Simulation summary

Formula & System & Method & Remark & Result \\
\hline
amorphous In-Ga-O with In:Ga = 2:1 & O vacancy (charge +1; the missing O was bonded to 4 In; nearest metals In at 2.1 Å, In at 2.1 Å, In at 2.4 Å, In at 2.4 Å and Ga at 3.8 Å) & DFT-r2SCAN & not checked against measurements; a learned potential made the glass; it may ionize in a larger cell & standard deviation of the full EPR spectrum due to In, Ga and H hyperfine splittings 209.5 mT; RMS field spread σ$_{B}$ of the whole In, Ga and H EPR hyperfine pattern about its center of gravity (largest single-nucleus contribution excluded) 103.8 mT; spin PR (fraction of the ~180-atom supercell) 0.071 \\
low-density a-InGaZnO$_{4}$ model with ρ = 5.24 g·cm⁻³ & O vacancy (charge +1; the missing O was bonded to 1 Ga and 2 Zn; nearest metals Ga at 1.5 Å, Zn at 1.8 Å, Zn at 2.1 Å, Zn at 3.4 Å and Ga at 3.6 Å) & DFT-r2SCAN & not checked against measurements; a learned potential made the glass; this form is never the stable one in HSE06 & standard deviation of the full EPR spectrum due to In, Ga and H hyperfine splittings 40.1 mT; RMS field spread σ$_{B}$ of the whole In, Ga and H EPR hyperfine pattern about its center of gravity (largest single-nucleus contribution excluded) 15.5 mT; spin PR (fraction of the ~170-atom supercell) 0.047 \\
amorphous Ga-Zn-O with Ga:Zn = 2:1 & O vacancy holding one H (charge 0; as H on metal; the missing O was bonded to 2 Ga and 1 Zn; nearest metals Ga at 1.9 Å, Ga at 2.0 Å, Zn at 2.1 Å, Ga at 2.6 Å and Zn at 3.1 Å) & DFT-r2SCAN & not checked against measurements; a learned potential made the glass; this form is never the stable one in HSE06 & standard deviation of the full EPR spectrum due to In, Ga and H hyperfine splittings 86.3 mT; RMS field spread σ$_{B}$ of the whole In, Ga and H EPR hyperfine pattern about its center of gravity (largest single-nucleus contribution excluded) 5.9 mT; spin PR (fraction of the ~170-atom supercell) 0.036 \\
a-Ga$_{2}$O$_{3}$ & O vacancy holding one H (charge 0; as H on metal; the missing O was bonded to 3 Ga; nearest metals Ga at 1.8 Å, Ga at 2.0 Å, Ga at 2.1 Å, Ga at 3.2 Å and Ga at 3.4 Å) & DFT-r2SCAN & not checked against measurements; a learned potential made the glass; this form is never the stable one in HSE06 & standard deviation of the full EPR spectrum due to In, Ga and H hyperfine splittings 85.2 mT; RMS field spread σ$_{B}$ of the whole In, Ga and H EPR hyperfine pattern about its center of gravity (largest single-nucleus contribution excluded) 22.4 mT; spin PR (fraction of the ~180-atom supercell) 0.032 \\